First-principles data

Calculations on the reaction Si-O + HBr → Si-Br + H-O of one molecule with one Si-O bond in porous methylated silica glass (SiCOH) containing two CH3 groups per three Si (modeled by Si₂₇C₁₈O₄₅H₅₄) (site selected for a low-energy activated complex, Si–O distance 1.64 Å, first shell of 3 O and 1 C for the attacked Si and 2 Si for the leaving O, Si–O–Si = 133°) with PBE0-D3(BJ) on r²SCAN+rVV10 geometries (remark: the glass is a bond-switching model) yield a calculated Γ-point band gap of the cell before the molecule is introduced of 7.70 eV, a calculated Γ-point band gap of the supercell in the pre-reaction complex of 7.45 eV, a calculated band gap Eg at Γ for the transition structure of 6.43 eV and a calculated supercell band gap at Γ in the product state of 7.67 eV.

With HSE06 + transition-state theory with a kT/h prefactor, we obtain for an O vacancy near the interface of amorphous HfO2 on amorphous InGaZn4O7 (5.4 Å into the amorphous HfO2 from interface 1, total charge +1, reaction: H in the O vacancy → the vacancy + H on a nearby anion) (remark: one path at one site in one model; not checked against measurements) a decadic logarithm of the forward rate constant in 1/s, corrected for zero-point energy, at 125 °C of -13.5, a decadic logarithm of the forward rate constant in 1/s, corrected for zero-point energy, at 400 °C of -2.5, a decadic logarithm of the ZPVE-corrected rate constant of the reverse reaction in s⁻¹ at 125 °C of 9.8 and a decadic logarithm of the ZPVE-corrected rate constant of the reverse reaction in s⁻¹ at 400 °C of 11.3.

With PBEsol (partly with r²SCAN force constants) + T-matrix and Boltzmann transport, we obtain for a substitutional cobalt impurity (Co_Si) in diamond cubic elemental silicon (charge +1, defect conc. 1E20 cm-3, w/o free-carrier scattering) (remark: the same calculation in r2SCAN missed its lab check on dopants that give free carriers; from a small supercell, whose images affect the defect strongly; sensitive to a small gap between the defect's levels) a lattice thermal conductivity at 300 K with defect scattering from the mass difference only of 99.3 W/m-K and a lattice thermal conductivity κL at 300 K including only the force-constant perturbation of the defect of 86.2 W/m-K.

With harmonic transition-state theory on r²SCAN+rVV10//rev-vdW-DF2, we obtain for the bond scission of adsorbed Mo(C₂H₅)Cl₃ that gives Mo(C₂H₄)Cl₃* and H* on molybdenum (110) (remark: the same calculation in rev-vdW-DF2 missed its lab check on barriers) a log10 of the site-normalized backward rate constant in s⁻¹ at unit coverages, 300 °C of 0.6.

With transition-state theory on rev-vdW-DF2//r²SCAN+rVV10, we obtain for the reaction O-H* + HfCp(NMe2)3 → O-Hf(C5H5)(NMe2)2* + HNMe2 (HfCp(NMe2)3 = (cyclopentadienyl)tris(dimethylamido)hafnium) at a full inhibitor layer of bis(dimethylamino)dimethylsilane (bound by SiMe2(NMe2)2 + H* → SiC4H12N* + C2H7N; 1.7 per nm²) on a-HfO₂ with an OH site density of 6.7 sites/nm² (in-plane cell area 1.19 nm², pressure of the gas 10 Pa) (remark: not checked against measurements; a product has no bond to the surface, and might desorb; a surface atom is drawn up, over an unknown barrier; one patch of a glass that a learned potential made; with estimated vibrations) a log10 kr (reverse reaction, kr in s⁻¹) at 250 °C of 3.3.

Calculations on a phosphorus substitutional on oxygen (P_O) in IGZO (ZnInGaO₄) (R3m) (ordered structure, O site coordinated by 3 Ga and 1 Zn, -1 charge state, electron-phonon scattering neglected, defect concentration 1×10²⁰ cm⁻³, directionally averaged) with HSE06 (partly with r²SCAN force constants) + T-matrix and Boltzmann transport (remark: the same calculation in r2SCAN missed its lab check on dopants that give free carriers; the defect's scattering is probably a little low; the real, disordered material conducts heat much less well) yield a 200 K lattice thermal conductivity of 25.4 W/m-K, a 400 K lattice thermal conductivity of 12.7 W/m-K and a 600 K lattice thermal conductivity of 8.67 W/m-K.

With LAK on r²SCAN geometries, we obtain for an O atom (bonded to 1 Ga and 3 Zn; 2.78 Å from the defect) at interstitial H (charge -1; as a hydroxyl; nearest metals Zn at 2.4 Å, Ga at 2.4 Å, Zn at 2.4 Å, Zn at 2.7 Å and Zn at 2.7 Å) in Ga-Zn-O in the amorphous phase (Ga:Zn at. ratio 1:2) (remark: such values missed their lab check; a learned potential made the glass; metals trap two of the electrons, and in HSE06 such forms are almost never as stable as charge +1) an oxygen-17 quadrupolar coupling C_Q of 3.19 MHz.

Calculations on the Cr(CO)₆/TiN(100) adsorption system with a bare substrate (adsorbed without dissociation, 0.86/nm²) with r²SCAN+rVV10 yield a min. d(O–Ti), adsorbate O to surface Ti of 2.13 Å, a min. d(C–Ti), adsorbate C to surface Ti of 2.11 Å, a largest Δd(Cr-C) on adsorption of 0.221 Å and a largest Δd(C-O) on adsorption of 0.091 Å.